First-principles data

CuAg12Au5 in C2/m was studied in r²SCAN, where its formation energy from the elements equals 0.0 eV per atom.
Within r²SCAN, Fe3NiIr4 in I4/mmm is found to have a formation energy from the elements of -0.1 eV per atom.
Pb2Cu7(AsO4)6 in P-1 was studied in r²SCAN, where its formation energy from the elements equals -1.2 eV per atom.
Within r²SCAN, Pd4PtZn3 in Pmmm is found to have a formation energy from the elements of -0.5 eV per atom.
BaCuCrS3 in P21/m was studied in r²SCAN, where its formation energy from the elements equals -1.3 eV per atom.
Within r²SCAN, Y3Pd3Ag2 in P63/mcm is found to have a formation energy from the elements of -0.6 eV per atom.
Within r2SCAN+rVV10, KNa5P2 in Immm is found to have a formation energy from the elements of -0.4 eV per atom.
Within r²SCAN, K3InF4 in Pmn21 is found to have a formation energy from the elements of -2.6 eV per atom.